Simulation summary

Ga2SbAs (space group Cmmm, #65) / DFT-LDA (remark: doubtful: it includes the strain energy of another functional's geometry) / formation energy: -0.11 eV per atom